Simulation summary

PET-OMat-S+D3(BJ) (machine-learned potential) gives C18H12P4 [P-1] (remark: without LO-TO splitting) an ω$_{max}$(Γ) of 3138 1/cm.